formula; symmetry; method; cell volume per atom [A^3/atom]
ScAsS3Se; No. 1; DFT-LDA; 22.5